First-principles data

* amorphous In-Ga-O with In:Ga = 1:2, O atom (neighbours Ga at 1.94 Å (which has 5 O), Ga at 2.10 Å (6 O), In at 2.25 Å (5 O), In at 2.28 Å (3 O); 2.38 Å from the defect) at an O vacancy holding one H (charge 0; as H on metal; the missing O was bonded to 2 In and 1 Ga; nearest metals Ga at 1.8 Å, In at 2.2 Å, In at 2.3 Å, Ga at 3.0 Å and Ga at 3.4 Å): r²SCAN (remark: not checked against measurements; a learned potential made the glass; this form is never the stable one in HSE06) isotropic hyperfine interaction constant of the ¹⁷O nucleus -25.9 MHz, smallest-magnitude principal value of the ¹⁷O hyperfine tensor -17.3 MHz, principal value of A(¹⁷O) with the second-largest magnitude -17.7 MHz, largest-magnitude principal value of the ¹⁷O hyperfine tensor -42.7 MHz
* amorphous Ga-Zn-O with Ga:Zn = 5:1, O atom (neighbours Ga at 1.83 Å (which has 3 O), Zn at 1.93 Å (4 O), Ga at 1.95 Å (6 O); 2.91 Å from the defect) at an O vacancy holding one H (charge 0; as H on metal; the missing O was bonded to 3 Ga; nearest metals Ga at 1.9 Å, Ga at 1.9 Å, Ga at 2.0 Å, Ga at 3.6 Å and Zn at 3.7 Å): HSE06 on r²SCAN geometries (remark: not checked against measurements; a learned potential made the glass; this form is never the stable one in HSE06) isotropic hyperfine interaction constant of the ¹⁷O nucleus -106 MHz, smallest-magnitude principal value of the ¹⁷O hyperfine tensor -80.0 MHz, principal value of A(¹⁷O) with the second-largest magnitude -81.0 MHz, largest-magnitude principal value of the ¹⁷O hyperfine tensor -156 MHz
* amorphous In-Ga-Zn-O (In:Ga:Zn = 1:2:1), O atom (neighbours Ga at 1.81 Å (which has 3 O), In at 2.09 Å (6 O), In at 2.09 Å (5 O); 2.91 Å from the defect) at an O vacancy (charge +1; the missing O was bonded to 1 In, 1 Ga and 1 Zn; nearest metals Ga at 1.9 Å, In at 2.1 Å, Zn at 2.1 Å, Zn at 3.4 Å and Ga at 3.5 Å): r²SCAN (remark: not checked against measurements; a learned potential made the glass; this form is never the stable one in HSE06) isotropic hyperfine interaction constant of the ¹⁷O nucleus -29.8 MHz, smallest-magnitude principal value of the ¹⁷O hyperfine tensor -22.3 MHz, principal value of A(¹⁷O) with the second-largest magnitude -22.5 MHz, largest-magnitude principal value of the ¹⁷O hyperfine tensor -44.7 MHz
* amorphous Ga-Zn oxide (Ga:Zn = 1:5), O atom (neighbours Zn at 1.98 Å (which has 4 O), Zn at 2.04 Å (3 O), Zn at 2.06 Å (4 O), Zn at 2.09 Å (4 O); 3.1 Å from the defect) at an O vacancy holding one H (charge 0; as H on metal; the missing O was bonded to 2 Ga and 1 Zn; nearest metals Ga at 1.9 Å, Ga at 2.0 Å, Ga at 2.5 Å, Zn at 2.5 Å and Zn at 3.1 Å): LAK on r²SCAN geometries (remark: not checked against measurements; a learned potential made the glass; this form is never the stable one in HSE06) isotropic hyperfine interaction constant of the ¹⁷O nucleus -98.0 MHz, smallest-magnitude principal value of the ¹⁷O hyperfine tensor -73.0 MHz, principal value of A(¹⁷O) with the second-largest magnitude -75.0 MHz, largest-magnitude principal value of the ¹⁷O hyperfine tensor -146 MHz
* amorphous In-Ga-Zn-O (In:Ga:Zn = 2:3:1), O atom (neighbours Ga at 1.90 Å (which has 3 O), Ga at 1.96 Å (5 O), In at 2.13 Å (5 O); 2.66 Å from the defect) at an O vacancy holding two H (charge +1; as H2; the missing O was bonded to 1 In, 2 Ga and 1 Zn; nearest metals Ga at 2.1 Å, Ga at 2.3 Å, In at 2.4 Å, Zn at 2.8 Å and Ga at 3.4 Å): LAK on r²SCAN geometries (remark: not checked against measurements; a learned potential made the glass; this form is never the stable one in HSE06) isotropic hyperfine interaction constant of the ¹⁷O nucleus -54.2 MHz, smallest-magnitude principal value of the ¹⁷O hyperfine tensor -44.1 MHz, principal value of A(¹⁷O) with the second-largest magnitude -44.5 MHz, largest-magnitude principal value of the ¹⁷O hyperfine tensor -74.1 MHz
* amorphous In-Ga-O with In:Ga = 1:5, O atom (neighbours Ga at 1.77 Å (which has 3 O), Ga at 1.78 Å (4 O); 2.85 Å from the defect) at an O vacancy holding two H (charge +1; as H2; the missing O was bonded to 1 In and 2 Ga; nearest metals Ga at 1.9 Å, Ga at 2.2 Å, In at 2.4 Å, Ga at 3.3 Å and Ga at 3.6 Å): r²SCAN (remark: not checked against measurements; a learned potential made the glass; this form is never the stable one in HSE06) isotropic hyperfine interaction constant of the ¹⁷O nucleus -27.7 MHz, smallest-magnitude principal value of the ¹⁷O hyperfine tensor -12.8 MHz, principal value of A(¹⁷O) with the second-largest magnitude -13.7 MHz, largest-magnitude principal value of the ¹⁷O hyperfine tensor -56.5 MHz
* amorphous Ga-Zn-O with Ga:Zn = 1:1, O atom (neighbours Ga at 1.82 Å (which has 4 O), Ga at 1.83 Å (3 O), Zn at 2.19 Å (4 O); 1.87 Å from the defect) at an O vacancy holding one H (charge 0; as H on metal; the missing O was bonded to 1 Ga and 2 Zn; nearest metals Zn at 1.5 Å, Zn at 2.1 Å, Ga at 2.7 Å, Ga at 3.0 Å and Ga at 3.4 Å): r²SCAN (remark: not checked against measurements; a learned potential made the glass; this form is never the stable one in HSE06) isotropic hyperfine interaction constant of the ¹⁷O nucleus -40.2 MHz, smallest-magnitude principal value of the ¹⁷O hyperfine tensor -27.2 MHz, principal value of A(¹⁷O) with the second-largest magnitude -27.6 MHz, largest-magnitude principal value of the ¹⁷O hyperfine tensor -65.9 MHz
* amorphous Ga-Zn-O with Ga:Zn = 1:2, O atom (neighbours Ga at 1.83 Å (which has 3 O), Zn at 2.00 Å (4 O), Zn at 2.07 Å (4 O), Ga at 2.13 Å (5 O); 2.98 Å from the defect) at an O vacancy (charge +1; the missing O was bonded to 2 Ga and 1 Zn; nearest metals Ga at 1.7 Å, Ga at 1.7 Å, Zn at 2.2 Å, Zn at 2.7 Å and Zn at 3.6 Å): HSE06 on r²SCAN geometries (remark: not checked against measurements; a learned potential made the glass; this form is never the stable one in HSE06) isotropic hyperfine interaction constant of the ¹⁷O nucleus -27.8 MHz, smallest-magnitude principal value of the ¹⁷O hyperfine tensor -13.5 MHz, principal value of A(¹⁷O) with the second-largest magnitude -13.7 MHz, largest-magnitude principal value of the ¹⁷O hyperfine tensor -56.2 MHz
* amorphous In-Zn-O with In:Zn = 2:1, O atom (neighbours In at 2.07 Å (which has 5 O), In at 2.07 Å (4 O), In at 2.25 Å (5 O); 2.17 Å from the defect) at an O vacancy holding one H (charge 0; as H on metal; the missing O was bonded to 4 In; nearest metals In at 2.0 Å, In at 2.2 Å, In at 2.2 Å, In at 2.7 Å and Zn at 3.6 Å): r²SCAN (remark: not checked against measurements; a learned potential made the glass; it may ionize in a larger cell; this form is never the stable one in HSE06) isotropic hyperfine interaction constant of the ¹⁷O nucleus -59.0 MHz, smallest-magnitude principal value of the ¹⁷O hyperfine tensor -45.1 MHz, principal value of A(¹⁷O) with the second-largest magnitude -45.5 MHz, largest-magnitude principal value of the ¹⁷O hyperfine tensor -86.4 MHz
* amorphous In-Ga-Zn oxide (In:Ga:Zn = 2:1:1), O atom (neighbours Ga at 1.86 Å (which has 4 O), Ga at 1.93 Å (5 O), In at 2.20 Å (4 O); 3.37 Å from the defect) at an O vacancy (charge +1; the missing O was bonded to 2 In and 1 Ga; nearest metals In at 2.0 Å, In at 2.1 Å, Ga at 2.8 Å, Zn at 3.7 Å and Ga at 3.8 Å): r²SCAN (remark: not checked against measurements; a learned potential made the glass; this form is never the stable one in HSE06) isotropic hyperfine interaction constant of the ¹⁷O nucleus -41.3 MHz, smallest-magnitude principal value of the ¹⁷O hyperfine tensor -31.6 MHz, principal value of A(¹⁷O) with the second-largest magnitude -31.8 MHz, largest-magnitude principal value of the ¹⁷O hyperfine tensor -60.4 MHz
* a-InGaZnO₄ obtained at a quenching rate of 270 K ps⁻¹, O atom (neighbours Ga at 1.87 Å (which has 4 O), Ga at 1.88 Å (4 O), Zn at 2.01 Å (3 O); 2.83 Å from the defect) at an O vacancy (charge +1; the missing O was bonded to 1 In and 3 Zn; nearest metals In at 1.6 Å, Zn at 1.9 Å, Zn at 2.3 Å, Zn at 2.4 Å and Ga at 3.6 Å): LAK on r²SCAN geometries (remark: not checked against measurements; a learned potential made the glass; this form is never the stable one in HSE06) isotropic hyperfine interaction constant of the ¹⁷O nucleus -43.7 MHz, smallest-magnitude principal value of the ¹⁷O hyperfine tensor -31.3 MHz, principal value of A(¹⁷O) with the second-largest magnitude -31.5 MHz, largest-magnitude principal value of the ¹⁷O hyperfine tensor -68.2 MHz
* amorphous In-Ga-Zn-O (In:Ga:Zn = 1:3:6), O atom (neighbours Ga at 1.78 Å (which has 3 O), Ga at 1.85 Å (4 O), Zn at 2.10 Å (5 O); 3.04 Å from the defect) at an O vacancy (charge +1; the missing O was bonded to 1 Ga and 3 Zn; nearest metals Ga at 1.8 Å, Zn at 1.9 Å, Zn at 2.1 Å, Zn at 2.6 Å and Ga at 3.1 Å): LAK on r²SCAN geometries (remark: not checked against measurements; a learned potential made the glass; this form is never the stable one in HSE06) isotropic hyperfine interaction constant of the ¹⁷O nucleus -26.4 MHz, smallest-magnitude principal value of the ¹⁷O hyperfine tensor -16.9 MHz, principal value of A(¹⁷O) with the second-largest magnitude -17.1 MHz, largest-magnitude principal value of the ¹⁷O hyperfine tensor -45.2 MHz
* amorphous In-Ga-Zn-O (In:Ga:Zn = 1:4:1), O atom (neighbours Ga at 1.87 Å (which has 4 O), In at 2.11 Å (3 O), In at 2.17 Å (5 O); 3.24 Å from the defect) at an O vacancy (charge +1; the missing O was bonded to 1 In and 2 Ga; nearest metals In at 1.6 Å, Ga at 2.6 Å, Ga at 3.1 Å, Zn at 3.3 Å and Ga at 3.4 Å): LAK on r²SCAN geometries (remark: not checked against measurements; a learned potential made the glass; this form is never the stable one in HSE06) isotropic hyperfine interaction constant of the ¹⁷O nucleus -59.5 MHz, smallest-magnitude principal value of the ¹⁷O hyperfine tensor -51.4 MHz, principal value of A(¹⁷O) with the second-largest magnitude -51.7 MHz, largest-magnitude principal value of the ¹⁷O hyperfine tensor -75.3 MHz
* amorphous In-Ga-Zn-O (In:Ga:Zn = 1:1:2), O atom (neighbours Ga at 1.88 Å (which has 4 O), Zn at 1.88 Å (3 O), Zn at 2.02 Å (4 O); 3.17 Å from the defect) at an O vacancy (charge +1; the missing O was bonded to 3 In and 1 Zn; nearest metals In at 2.0 Å, Zn at 2.0 Å, In at 2.4 Å, In at 2.8 Å and Zn at 3.7 Å): LAK on r²SCAN geometries (remark: not checked against measurements; a learned potential made the glass; this form is never the stable one in HSE06) isotropic hyperfine interaction constant of the ¹⁷O nucleus -54.3 MHz, smallest-magnitude principal value of the ¹⁷O hyperfine tensor -44.5 MHz, principal value of A(¹⁷O) with the second-largest magnitude -45.0 MHz, largest-magnitude principal value of the ¹⁷O hyperfine tensor -73.5 MHz
* a-Ga₂O₃, O atom (neighbours Ga at 1.87 Å (which has 4 O), Ga at 1.88 Å (5 O), Ga at 1.92 Å (3 O); 2.99 Å from the defect) at an O vacancy (charge +1; the missing O was bonded to 3 Ga; nearest metals Ga at 1.7 Å, Ga at 2.0 Å, Ga at 2.3 Å, Ga at 3.1 Å and Ga at 3.2 Å): r²SCAN (remark: not checked against measurements; a learned potential made the glass; this form is never the stable one in HSE06) isotropic hyperfine interaction constant of the ¹⁷O nucleus -60.5 MHz, smallest-magnitude principal value of the ¹⁷O hyperfine tensor -48.1 MHz, principal value of A(¹⁷O) with the second-largest magnitude -48.3 MHz, largest-magnitude principal value of the ¹⁷O hyperfine tensor -85.1 MHz
* amorphous In-Ga-Zn-O (In:Ga:Zn = 3:2:1), O atom (neighbours Ga at 1.83 Å (which has 3 O), Zn at 1.98 Å (4 O), In at 2.17 Å (6 O); 3.24 Å from the defect) at an O vacancy (charge +1; the missing O was bonded to 2 In and 2 Ga; nearest metals Ga at 1.8 Å, Ga at 1.9 Å, In at 2.2 Å, In at 2.4 Å and Ga at 3.5 Å): LAK on r²SCAN geometries (remark: not checked against measurements; a learned potential made the glass; this form is never the stable one in HSE06) isotropic hyperfine interaction constant of the ¹⁷O nucleus -35.2 MHz, smallest-magnitude principal value of the ¹⁷O hyperfine tensor -22.8 MHz, principal value of A(¹⁷O) with the second-largest magnitude -23.3 MHz, largest-magnitude principal value of the ¹⁷O hyperfine tensor -59.4 MHz
* amorphous In-Ga-Zn-O (In:Ga:Zn = 1:3:2), O atom (neighbours Ga at 1.79 Å (which has 4 O), Zn at 1.88 Å (4 O), Zn at 1.97 Å (4 O); 2.54 Å from the defect) at interstitial H (charge 0; as H on metal; nearest metals Zn at 1.8 Å, Ga at 2.4 Å, Ga at 2.6 Å, Ga at 3.1 Å and Ga at 3.3 Å): HSE06 on r²SCAN geometries (remark: a learned potential made the glass; this form is never the stable one in HSE06) isotropic hyperfine interaction constant of the ¹⁷O nucleus -24.3 MHz, smallest-magnitude principal value of the ¹⁷O hyperfine tensor -6.8 MHz, principal value of A(¹⁷O) with the second-largest magnitude -7.1 MHz, largest-magnitude principal value of the ¹⁷O hyperfine tensor -59.1 MHz
* amorphous Ga-Zn oxide (Ga:Zn = 2:1), O atom (neighbours Ga at 1.80 Å (which has 4 O), Zn at 1.92 Å (4 O), Zn at 1.97 Å (5 O); H at 2.25 Å; 2.24 Å from the defect) at an O vacancy holding two H (charge +1; as two H on metals; the missing O was bonded to 2 Ga and 2 Zn; nearest metals Ga at 2.2 Å, Zn at 2.4 Å, Ga at 2.4 Å, Zn at 2.6 Å and Ga at 3.6 Å): HSE06 on r²SCAN geometries (remark: a learned potential made the glass; this form is never the stable one in HSE06) isotropic hyperfine interaction constant of the ¹⁷O nucleus -39.6 MHz, smallest-magnitude principal value of the ¹⁷O hyperfine tensor -20.8 MHz, principal value of A(¹⁷O) with the second-largest magnitude -20.9 MHz, largest-magnitude principal value of the ¹⁷O hyperfine tensor -77.0 MHz
* amorphous In-Ga-Zn oxide (In:Ga:Zn = 2:1:2), O atom (neighbours Zn at 1.94 Å (which has 4 O), Ga at 2.00 Å (5 O), In at 2.24 Å (5 O), In at 2.26 Å (5 O); 2.63 Å from the defect) at interstitial H (charge 0; as H on metal; nearest metals Zn at 1.7 Å, Zn at 1.8 Å, In at 2.9 Å, In at 3.3 Å and In at 3.5 Å): r²SCAN (remark: a learned potential made the glass; the structure isn't a minimum in HSE06; this form is never the stable one in HSE06) isotropic hyperfine interaction constant of the ¹⁷O nucleus -23.5 MHz, smallest-magnitude principal value of the ¹⁷O hyperfine tensor -7.7 MHz, principal value of A(¹⁷O) with the second-largest magnitude -8.0 MHz, largest-magnitude principal value of the ¹⁷O hyperfine tensor -54.9 MHz
* amorphous In-Ga-O with In:Ga = 2:1, O atom (neighbours Ga at 1.84 Å (which has 4 O), In at 2.20 Å (5 O), In at 2.54 Å (6 O), In at 2.59 Å (5 O); 2.28 Å from the defect) at an O vacancy (charge +1; the missing O was bonded to 3 In and 1 Ga; nearest metals In at 1.9 Å, In at 2.1 Å, Ga at 2.2 Å, In at 2.7 Å and Ga at 3.3 Å): r²SCAN (remark: not checked against measurements; a learned potential made the glass; this form is never the stable one in HSE06) isotropic hyperfine interaction constant of the ¹⁷O nucleus -45.7 MHz, smallest-magnitude principal value of the ¹⁷O hyperfine tensor -35.5 MHz, principal value of A(¹⁷O) with the second-largest magnitude -35.5 MHz, largest-magnitude principal value of the ¹⁷O hyperfine tensor -66.0 MHz
* amorphous In-Ga-Zn-O (In:Ga:Zn = 10:1:1), O atom (neighbours Zn at 2.00 Å (which has 4 O), In at 2.09 Å (4 O), In at 2.15 Å (4 O), In at 2.64 Å (6 O); 2.75 Å from the defect) at an O vacancy (charge +1; the missing O was bonded to 4 In; nearest metals In at 2.2 Å, In at 2.3 Å, In at 2.4 Å and In at 2.7 Å): HSE06 on r²SCAN geometries (remark: not checked against measurements; a learned potential made the glass; it may ionize in a larger cell; this form is never the stable one in HSE06) isotropic hyperfine interaction constant of the ¹⁷O nucleus -73.6 MHz, smallest-magnitude principal value of the ¹⁷O hyperfine tensor -64.4 MHz, principal value of A(¹⁷O) with the second-largest magnitude -65.7 MHz, largest-magnitude principal value of the ¹⁷O hyperfine tensor -90.7 MHz
* amorphous In-Ga-O with In:Ga = 1:1, O atom (neighbours Ga at 1.95 Å (which has 5 O), Ga at 1.96 Å (5 O), In at 2.11 Å (5 O); H at 2.26 Å; 2.26 Å from the defect) at interstitial H (charge 0; as H on metal; nearest metals In at 1.9 Å, Ga at 2.3 Å, In at 2.5 Å, Ga at 2.9 Å and In at 3.1 Å): r²SCAN (remark: a learned potential made the glass; the structure isn't a minimum in HSE06; this form is never the stable one in HSE06) isotropic hyperfine interaction constant of the ¹⁷O nucleus -53.0 MHz, smallest-magnitude principal value of the ¹⁷O hyperfine tensor -18.0 MHz, principal value of A(¹⁷O) with the second-largest magnitude -19.0 MHz, largest-magnitude principal value of the ¹⁷O hyperfine tensor -121 MHz
* amorphous In-Zn-O with In:Zn = 1:1, O atom (neighbours Zn at 2.11 Å (which has 4 O), In at 2.12 Å (5 O), In at 2.15 Å (5 O), In at 2.22 Å (6 O); 3.47 Å from the defect) at an O vacancy (charge +1; the missing O was bonded to 3 In and 1 Zn; nearest metals Zn at 1.8 Å, In at 2.1 Å, In at 2.1 Å, In at 2.9 Å and In at 3.1 Å): LAK on r²SCAN geometries (remark: not checked against measurements; a learned potential made the glass; it may ionize in a larger cell; this form is never the stable one in HSE06) isotropic hyperfine interaction constant of the ¹⁷O nucleus -44.6 MHz, smallest-magnitude principal value of the ¹⁷O hyperfine tensor -35.7 MHz, principal value of A(¹⁷O) with the second-largest magnitude -35.9 MHz, largest-magnitude principal value of the ¹⁷O hyperfine tensor -62.3 MHz
* amorphous In-Ga-Zn-O (In:Ga:Zn = 4:1:1), O atom (neighbours Zn at 1.95 Å (which has 4 O), Zn at 1.99 Å (5 O), Zn at 2.13 Å (4 O), In at 2.14 Å (3 O); 3.32 Å from the defect) at an O vacancy holding one H (charge 0; as H on metal; the missing O was bonded to 1 In and 2 Ga; nearest metals In at 1.9 Å, Zn at 2.0 Å, In at 2.4 Å, In at 2.5 Å and Ga at 3.4 Å): LAK on r²SCAN geometries (remark: not checked against measurements; a learned potential made the glass; the structure isn't a minimum in HSE06; this form is never the stable one in HSE06) isotropic hyperfine interaction constant of the ¹⁷O nucleus -33.2 MHz, smallest-magnitude principal value of the ¹⁷O hyperfine tensor -22.4 MHz, principal value of A(¹⁷O) with the second-largest magnitude -22.6 MHz, largest-magnitude principal value of the ¹⁷O hyperfine tensor -54.5 MHz